HSE06-D3(BJ)//r2SCAN+rVV10 predicts that the reaction Co(THF)* + THF(g) → Co(THF)2* at a top Co atom (originally bonded to 5 Cl) on CoCl2 surface with (10-14) orientation (in-plane supercell area: 1.49 nm2) (remark: not checked against measurements) has a reaction energy of the ligand's uptake of -0.27 eV.